Calculated properties

ScZr4N4 in I4/m by r2SCAN meta-GGA → charge-current spin polarization P_j (majority spin positive) 0.00 %, smallest unscreened plasma frequency for any polarisation direction 3.53 eV, maximum plasma frequency over all directions 4.77 eV, ρλ figure of merit 15.8 10⁻¹⁶ Ω m², ρλ along the best axis 12.7 10⁻¹⁶ Ω m², resistivity × electron MFP, worst axis 18.1 10⁻¹⁶ Ω m²
Sc3Se2S2 in C2/m by r²SCAN+rVV10 → charge-current spin polarization P_j (majority spin positive) 0.00 %, RMS Fermi velocity v_F,rms 5.40 10⁵ m/s, smallest unscreened plasma frequency for any polarisation direction 2.60 eV, ρλ figure of merit 26.7 10⁻¹⁶ Ω m², ρλ along the best axis 18.3 10⁻¹⁶ Ω m², resistivity × electron MFP, worst axis 39.0 10⁻¹⁶ Ω m²
Ta3NbC4 in Cmmm by r2SCAN meta-GGA → charge-current spin polarization P_j (majority spin positive) 0.00 %, smallest unscreened plasma frequency for any polarisation direction 7.02 eV, maximum plasma frequency over all directions 7.48 eV, ρλ figure of merit 8.2 10⁻¹⁶ Ω m², ρλ along the best axis 7.8 10⁻¹⁶ Ω m², resistivity × electron MFP, worst axis 8.7 10⁻¹⁶ Ω m²
Au2InGa2 in P6_3/mmc by r2SCAN meta-GGA → charge-current spin polarization P_j (majority spin positive) 0.00 %, smallest unscreened plasma frequency for any polarisation direction 4.52 eV, maximum plasma frequency over all directions 7.20 eV, ρλ figure of merit 12.6 10⁻¹⁶ Ω m², ρλ along the best axis 10.2 10⁻¹⁶ Ω m², resistivity × electron MFP, worst axis 23.8 10⁻¹⁶ Ω m²
Zr3TaC4 in R-3m by r2SCAN meta-GGA → charge-current spin polarization P_j (majority spin positive) 0.00 %, smallest unscreened plasma frequency for any polarisation direction 4.57 eV, maximum plasma frequency over all directions 4.81 eV, ρλ figure of merit 15.6 10⁻¹⁶ Ω m², ρλ along the best axis 14.9 10⁻¹⁶ Ω m², resistivity × electron MFP, worst axis 17.0 10⁻¹⁶ Ω m²
Mg2PdAg in P4/mmm by r2SCAN meta-GGA → charge-current spin polarization P_j (majority spin positive) 0.00 %, smallest unscreened plasma frequency for any polarisation direction 8.00 eV, maximum plasma frequency over all directions 8.03 eV, ρλ figure of merit 8.9 10⁻¹⁶ Ω m², ρλ along the best axis 8.7 10⁻¹⁶ Ω m², resistivity × electron MFP, worst axis 9.3 10⁻¹⁶ Ω m²
Y4Ir7Si6 in Im-3m by r2SCAN meta-GGA → charge-current spin polarization P_j (majority spin positive) 0.00 %, smallest unscreened plasma frequency for any polarisation direction 2.61 eV, maximum plasma frequency over all directions 2.61 eV, ρλ figure of merit 26.0 10⁻¹⁶ Ω m², ρλ along the best axis 26.0 10⁻¹⁶ Ω m², resistivity × electron MFP, worst axis 26.0 10⁻¹⁶ Ω m²
Ti3Bi2 in R-3m by r2SCAN meta-GGA → charge-current spin polarization P_j (majority spin positive) 0.00 %, smallest unscreened plasma frequency for any polarisation direction 1.35 eV, maximum plasma frequency over all directions 2.14 eV, ρλ figure of merit 35.1 10⁻¹⁶ Ω m², ρλ along the best axis 28.8 10⁻¹⁶ Ω m², resistivity × electron MFP, worst axis 62.3 10⁻¹⁶ Ω m²